Computed values

| Formula | Space group | System | Functional | Result |
|---|---|---|---|---|
| Li8PbO6(0001) | R-3, #148 | terminated by 3 Li, with 3 O beneath | r²SCAN | offset of the empty surface band minimum below the bulk CBM 0.17 eV; directionally averaged tensile surface stress 1.6 N/m |
| Ba5P4 | Pnma | (001) surface, ending in 2 Ba over 2 Ba and P | r2SCAN+rVV10 | offset of the empty surface band minimum below the bulk CBM 0.35 eV; directionally averaged tensile surface stress 0.3 N/m |
| tetragonal LaFeAsO(113) | - | terminated by half a layer of Fe2As2, with La, 2 O, La, Fe2As2 and La beneath | r²SCAN | offset of the empty surface band minimum below the bulk CBM 0.15 eV; directionally averaged tensile surface stress 0.4 N/m |
| Bi2OS2(010) | Cmc2_1, #36 | S-terminated, with Bi beneath | r²SCAN | offset of the empty surface band minimum below the bulk CBM 0.44 eV; directionally averaged tensile surface stress 0.5 N/m |
| SrCrF6(010) | C2/m, #12 | terminated by 2 F, with SrCrF2 beneath | r2SCAN+U | offset of the empty surface band minimum below the bulk CBM 0.17 eV; directionally averaged tensile surface stress 1.1 N/m |
| cubic K2TeCl6(211) | - | terminated by half a layer of Cl, with KTeCl (out of K2TeCl2) and 4 Cl beneath and, on the other side, terminated by KCl (out of K2TeCl2), with half a layer of Cl and K2TeCl2 beneath | r2SCAN+rVV10 | offset of the empty surface band minimum below the bulk CBM 0.42 eV; isotropic part of the mean tensile surface stress 0.1 N/m |
| CuAs2(10-1) | P2_1/c, #14 | Cu-terminated, with As beneath | r²SCAN | offset of the empty surface band minimum below the bulk CBM 0.29 eV; directionally averaged tensile surface stress -0.1 N/m |
| Gd2ZrO5(001) | Cmcm, #63 | Gd-terminated, with O beneath | r²SCAN | offset of the empty surface band minimum below the bulk CBM 1.13 eV; directionally averaged tensile surface stress 1.0 N/m |
| La2NiO3F2(131) | Cccm, #66 | OF-terminated, with F beneath | r2SCAN+U | offset of the empty surface band minimum below the bulk CBM 0.41 eV; directionally averaged tensile surface stress 1.0 N/m |
| ordered BeTe0.5Se0.5(112) | P-4m2, #115 | Be2TeSe-terminated, with Be2TeSe beneath | r²SCAN | offset of the empty surface band minimum below the bulk CBM 0.13 eV; directionally averaged tensile surface stress 0.5 N/m |
| InAl2P3 | Cc | (010) surface, ending in InAlP over P | r²SCAN | offset of the empty surface band minimum below the bulk CBM 0.33 eV; directionally averaged tensile surface stress 0.4 N/m |
| La3CuO6(012) | P2/m, #10 | O-terminated, with O and LaO beneath | r²SCAN | offset of the empty surface band minimum below the bulk CBM 0.44 eV; directionally averaged tensile surface stress 0.9 N/m |
| wurtzite AlSb | P63mc | (11-20) surface, ending in AlSb over AlSb | r2SCAN+rVV10 | offset of the empty surface band minimum below the bulk CBM 0.28 eV; directionally averaged tensile surface stress 0.5 N/m |
| α-Cu2P2O7 | C2/c | (110) surface, ending in 3 O over Cu | r²SCAN | offset of the empty surface band minimum below the bulk CBM 0.67 eV; directionally averaged tensile surface stress 2.2 N/m |
| Cd2GeP4(101) | Pnma, #62 | terminated by 2 Cd, with P beneath | r²SCAN | offset of the empty surface band minimum below the bulk CBM 0.41 eV; directionally averaged tensile surface stress 0.6 N/m |
| antifluorite Mg2C(331) | - | Mg-terminated, with C beneath | r²SCAN | offset of the empty surface band minimum below the bulk CBM 0.12 eV; directionally averaged tensile surface stress 1.7 N/m |